DFT results

According to HSE06, Ag2SiSe3 (Cmc2_1) has a theoretical minimum direct band gap of 1.80 eV.